crystal, symmetry, method, result
tetragonal Cr4LaC4, I4/m, r2SCAN, barycentre of the filled part of the C 2p band referenced to the Fermi energy -3.99 eV
Zr2NbIn, P4/mmm, r2SCAN, magnitude of the Nb quadrupole coupling constant 22.9 MHz; highest nuclear quadrupole resonance frequency of niobium 3.82 MHz; main component Vzz of the EFG tensor at In -1.72 ×10²¹ V/m²; indium electric field gradient (EFG) asymmetry parameter 0.09; magnitude of the In quadrupole coupling constant 32.0 MHz; highest nuclear quadrupole resonance frequency of indium 5.34 MHz
Sr2Ag5Ga2, P4/mmm, r2SCAN, interband ε2 at 0.5 eV 93; interband ε2 at 0.75 eV 44; interband ε2 at 1 eV 23; interband ε2 at 1.25 eV 20; interband ε2 at 1.5 eV 17; interband ε2 at 2 eV 14
tetragonal In2GeIBrCl2, I4mm, HSE06, theoretical Eg^dir 1.91 eV; theoretical SOC-corrected band gap 1.85 eV; theoretical lowest direct bandgap including spin-orbit interaction 1.85 eV
triclinic V2TiLi3O6, P-1, r2SCAN+U, net spin moment 0.0 Bohr magnetons per atom
orthorhombic PbSr2S3, Immm, r2SCAN+rVV10, electron band mass 0.27 m_0
triclinic La[B(OH)4](SO4)·H2O, P-1, r2SCAN+rVV10, mean atomic volume 10 A^3/atom
tetragonal Mn2K2RbF7, I4/mmm, r2SCAN+U, electron density-of-states effective mass 0.53 m_0; effective density of states in the conduction band at 300 K 9.7e+18 per cm³; separation between the lowest conduction band and the next one of the same spin 1.34 eV; hole effective mass mh* 38 m_0; hole DOS effective mass 26 m_0; effective density of states at the valence band edge at 300 K 3.4e+21 per cm³
V2FeNiIr2Al2, P-4m2, r2SCAN, C11 357 GPa; C12 92.8 GPa; C13 204 GPa; C33 229 GPa; C44 135 GPa; C66 32.1 GPa
monoclinic Sn3NiLa2, Cm, r2SCAN, interband ε2 at 3 eV 15; interband ε2 at 5 eV 7.6
RuErSr2O6 double perovskite, -, r2SCAN, ΔE to next VB (same spin) 0.16 eV
tetragonal Co2Fe, I4/mmm, r2SCAN, reflectance (λ = 450 nm) 48 %; reflectance (λ = 550 nm) 47 %; reflectance (λ = 633 nm) 55 %; reflectance (λ = 650 nm) 57 %
rhombohedral AgFe3S2O14H6, R-3m, r2SCAN+U, nearest-neighbour bond length d(H–O) 0.98 angstrom; nearest-neighbour bond length d(S–O) 1.47 angstrom; nearest-neighbour bond length d(Fe–O) 2.00 angstrom; nearest-neighbour bond length d(Ag–O) 2.70 angstrom
tetragonal GaRhRuTa, I-4m2, r2SCAN, electronic density of states at the Fermi level N(EF) 0.26 per eV per atom
monoclinic TaZr2Se6, C2/m, r2SCAN+rVV10, avg. Bader vol. (Zr) 13.2 Å³; avg. Bader vol. (Ta) 13.7 Å³; avg. Bader vol. (Se) 30.6 Å³
AcRuAsH, P4/nmm, r2SCAN, interband ε2 at 3 eV 9.2; interband ε2 at 5 eV 7.0